Simulation summary

Crystal  Symmetry  System  Functional  Remark  Result
amorphous HfO₂ with 6.7 OH/nm²  -  reaction [C4H9S]* + MoO2Cl2 → Cl* + [C4H9S]MoO2Cl at a full inhibitor layer of butanethiol (bound by BuSH + OH* → C4H9S* + H2O; 3.3 per nm²), A = 1.19 nm² per cell  r2SCAN+rVV10  not checked against measurements; in the adsorbed product the ligand only bridges to the surface; one patch of a glass that a learned potential made  reaction energy from the separated reactants to the adsorbed products -0.76 eV
amorphous SiO₂ with 4.1 OH/nm²  -  reaction O-H* + SiH3(NSi2H6) → O-SiH3* + disilazane, A = 1.45 nm² per cell  ωB97M-V//r2SCAN+rVV10  r2SCAN+rVV10 missed its lab check on barriers; one patch of a glass that a learned potential made; the slab has a lower form  activation barrier from the adsorbed state 0.72 eV; saddle-point energy relative to the isolated reactants -0.07 eV
InGaZnO₄  P2/m, no. 10  Ga vacancy (V_Ga), Ga and Zn ordered in rows, charge 0, spin 1/2, about C1 symmetry, nucleus: In with 6 O at 2.12 to 2.34 Å, 2.34 Å from the atom with the most spin  r2SCAN on HSE06 geometries  the state is in doubt  indium-115 quadrupole coupling constant eQV_zz/h 201 MHz; ∫(ρ↑ − ρ↓) dV over the atom's Voronoi cell 0.008 electrons
N_O defect in a-In-Ga-Zn-O with a cation ratio of In:Ga:Zn = 5:1:6  -  on O site, pre-defect bond distances to Ga/Zn/In = 1.83/1.90/2.20 Å  r²SCAN  a learned potential made the glass; not checked against measurements, and a related check on crystals missed; one site in one model  ΔE for filling V_O with ½N₂ (q = 0 → -1, EF = E_CBM, negative if favorable) 1.40 eV; ΔE for filling V_O with ½N₂ (q = +2 → -1, EF = E_CBM, negative if favorable) 2.78 eV
gas-phase dissociation GaMe2F → GaMe2 + F  -  -  CCSD(T)//ωB97X-D3(BJ)  not checked against measurements  BDE(0 K) 5.90 eV
gaseous WO2(NH2)  -  name: amidodioxotungsten  ωB97M-V without VV10//ωB97X-D3(BJ)  not checked against measurements  electronic contribution to the mean static polarizability 8.07 Å3
CH₃CH₂CH₂CH₂/Ru(101̄5)  -  -  r2SCAN+rVV10//rev-vdW-DF2  the same calculation in rev-vdW-DF2 missed its lab check  formation energy relative to CH₄(g) and H₂(g) 1.54 eV
V_O plus 2 N replacing 2 neighboring O, near the a-Al₂O₃/a-InGaZnO₄ heterointerface  -  2.4 Å into the a-InGaZnO₄ from interface 1  HSE06  one site in one model; the defect moves or rebonds away from this site  net spin moment, q = +4 0.00 Bohr magnetons
Al₂O₃(0001) (α phase, bare surface)  -  band of the C-H stretch of CH3 bonded to N (the 3rd highest in wavenumber of 3 such; 2 modes per cell) at the reacting site after the step SiMe3(NMe2) → SiMe3* + NMe2*, in-plane cell area of 1.4 nm²  rev-vdW-DF2  not checked against measurements; the product may have lower forms  IIR per cell (E ⊥ surface) 0.7 km/mol
intermediate in the gas-phase exchange of ligands between WOCl₄ and AlH(CH₃)₂ to give WH(O)Cl₃ and Al(CH₃)₂Cl  -  spin singlet, original and newly formed bonds coexisting  ωB97X-D3(BJ) (ωB97X-V for some structures)  -  molar entropy at 298 K and 1 bar referenced to the isolated reactants -162.6 J/(mol K)
F_Se defect in a free-standing 1T-PtSe₂ monolayer  -  -  r2SCAN+rVV10  a lower bound, as the guest's own compounds aren't counted; not checked against measurements  E_f (q = 0, Pt-rich, μ_F from F₂ gas) -1.34 eV; E_f (q = 0, Se-rich, μ_F from F₂ gas) -0.81 eV
GaN  -  Au interstitial defect (Auᵢ), overall spin moment 0 μB when the defect charge is +1, 1 μB when it is 0, metastable arrangement when it is +1  r²SCAN  one vibration describes it poorly; such barriers missed their lab check, and real ones can be far lower  classical e⁻ capture barrier (CCD curve crossing, q_initial = +1) 0.24 eV; ΔEb for hole capture, q = 0 (classical, from potential energy curves along the configuration coordinate) 1.85 eV
F₂ on the 2×1 reconstructed Si(100) surface terminated by one H per dimer atom  -  coverage 0.85 per nm², reacted: split into 2 × F (on Si), 1 F-F bond opened  r2SCAN+rVV10  not checked against measurements  reaction energy for chemisorption from the gas, with reaction at the surface (negative = exothermic) -8.24 eV
amorphous HfO2 on amorphous InGaZnO4  -  O vacancy (charge 0; 6.5 Å into the amorphous InGaZnO4 from the interface; nearest its centre are Ga at 1.6 Å, In at 1.9 Å and Zn at 2.2 Å) in a stack  PBEsol on HSE06 geometries  atoms' shifts narrowly missed their lab check; one small model of the interface  defect-induced initial-state ΔEB(Ga 2p) for one atom at a distance of 1.6 Å from the defect center 0.28 eV; defect-induced initial-state ΔEB(In 3d) for one atom at a distance of 1.9 Å from the defect center 0.47 eV; defect-induced initial-state ΔEB(Zn 2p) for one atom at a distance of 2.2 Å from the defect center 0.78 eV; defect-induced initial-state O 1s binding-energy shift for one atom 2.9 Å from the defect center (lower-valued of 2 site types at that distance) -0.09 eV; initial-state O 1s core-electron binding energy shift (ΔCEBE) induced by the defect on one atom lying 2.9 Å from its centre, the higher in value of 2 classes at that radius 0.36 eV; defect-induced initial-state O 1s binding-energy shift for one atom 3.0 Å from the defect center (lower-valued of 2 site types at that distance) -0.06 eV
Ga–O bond-breaking reaction of Ga(OH)₂(H₂O)-OGa(OH)₂(H₂O) (Ga₂O₃ cluster model) in water with NH₂OH as the O-nucleophile  -  +3 explicit H₂O, c(etchant) = 1 mol/L, metal first coordinates the entering group, alternative to the most favorable path found  ωB97M-V/C-PCM//B3LYP-D4  this method missed its lab check; the metal has fewer neighbors than in many solids, so may react far more easily than its film; the metal may hold too few waters; ωB97M-V's barriers on metals are below measured ones; forms with a further bridge, which can be much lower, were left out  Gibbs energy of activation at 25 °C taken as the largest increase from the reactants or any preceding minimum 56.4 kJ mol⁻¹
amorphous mixed oxide of indium, gallium and zinc in the atomic proportions 2:1:1  -  O atom (bonded to 1 In and 2 Ga; 3.21 Å from the defect) at interstitial H (charge +1; as a hydroxyl; nearest metals Ga at 2.5 Å, Zn at 2.6 Å, In at 2.7 Å, Zn at 2.8 Å and In at 3.0 Å)  HSE06 on r2SCAN geometries  such values missed their lab check; a learned potential made the glass; includes a lasting rearrangement of the glass  ¹⁷O quadrupole coupling constant (C_Q) 6.15 MHz